| Compound | Space group | Case | Theory | Result | experiment |
|---|---|---|---|---|---|
| orthorhombic Ru4Al3Ge | Pmmm, #47 | - | DFT-PBEsol | θD from elastic constants 509.8 K | - |
| hexagonal titanium(III) nitride (TiN) | P6_3/mmc, #194 | - | DFT-PBEsol | N(E) within ~0.2 eV of EF 0.484 states/eV per atom; Fermi-surface average of vF 4.887 10⁵ m/s; Hill shear modulus 101.8 GPa; Hill Young's modulus EH 267.8 GPa; relative energy (rocksalt phase = 0) 143.0 meV atom⁻¹; ν_VRH 0.315 | TiN (Fm-3m): Young's modulus = 440 GPa, Poisson's ratio = 0.22 (ceramic); TiN (cubic, Fm-3m): shear modulus = 192 GPa |
| orthorhombic Sn2Ge5C | Cmm2, #35 | - | hybrid DFT (HSE06) | volume per atom 22.3 Å3/atom | - |
| cubic La3SnO | Pm-3m, #221 | -0.8% isotropic strain within the (001) plane | hybrid DFT (HSE06) | volume per atom 25.5 Å3/atom | - |
| tetragonal Ca2Li2SeTeF2 | P4mm, #99 | - | DFT (r2SCAN) | static relative permittivity 12.4 | - |
| tetragonal lead(II) titanate | - | under uniaxial strain of -2% in the [100] direction | evGW0@r2SCAN | calculated lowest direct band-gap energy E_dir 3.927 eV | - |
| rhombohedral Cs2Rb2BeAsP | R3m, #160 | +0.75% isotropic strain within the (0001) plane | r2SCAN+D3(BJ)-ATM | volume per atom 39.5 Å3/atom | - |
| orthorhombic Sc3Pd | Immm, #71 | - | r2SCAN+rVV10 | N(E) within ~0.4 eV of EF 0.953 states/eV per atom | - |